DFT results

With r2SCAN ΔSCF on r2SCAN+rVV10 geometries, we obtain for a surface W atom (bonded to 10 W, and to Cl of the adsorbate; level with the adsorbate-free surface's top heavy atom; one of 2 alike) beside intact adsorbed ZrCl4 on bare W(110) (coverage 0.88 per nm²) (remark: its lab check passed, but had no case like this; partly dissociated, with a bond stretched by over 18%) a core-level W 4f7/2 binding energy (from the Fermi level, calibrated to one measured line) of 31.20 eV, a core-level W 4f7/2 binding-energy shift (relative to the substrate's own line) of -0.19 eV, an initial-state part of the W 4f7/2 shift (relative to the substrate's own line) of -0.04 eV and a final-state (screening) part of the W 4f7/2 shift (relative to the substrate's own line) of -0.15 eV.